Calculated properties

With PET-MAD-S 1.6 (machine-learned potential), we obtain for orthorhombic Au3VS2Te2 (Cmm2, No. 35) a VRH shear modulus G of 14.87 GPa, a VRH Young's modulus of 39.25 GPa, a polycrystalline Poisson's ratio ν (Hill average) of 0.320, a longitudinal wave velocity of the polycrystalline aggregate of 2.750 km s⁻¹, an isotropic aggregate VS of 1.415 km s⁻¹ and a Debye temperature derived from elastic moduli of 157.5 K.
With EAM (force field), we obtain for tetragonal Zr4NiCu (P4/mmm, No. 123) a VRH shear modulus G of 40.52 GPa, a VRH Young's modulus of 108.4 GPa, a C11 of 135.6 GPa, a C12 of 88.27 GPa, a C13 of 102.7 GPa and a C33 of 145.9 GPa.
Calculations on monoclinic CsHSe (Pm, No. 6) with r²SCAN+rVV10 yield a VRH shear modulus G of 6.29 GPa, a VRH Young's modulus of 16.66 GPa, a polycrystalline Poisson's ratio ν (Hill average) of 0.324, a longitudinal wave velocity of the polycrystalline aggregate of 2.415 km s⁻¹ and an isotropic aggregate VS of 1.232 km s⁻¹.
Experimentally, B (phase not stated) at ambient pressure has a shear modulus of 179.2 GPa and a Young's modulus of 420 GPa (fibre or wire). With PET-OMAD-S (machine-learned potential), we obtain for alpha-rhombohedral elemental boron (external pressure of 10 GPa) a VRH shear modulus G of 225.4 GPa, a VRH Young's modulus of 506.2 GPa, a C11 of 506.1 GPa, a C12 of 77.04 GPa, a C13 of 60.17 GPa and a C33 of 612.5 GPa.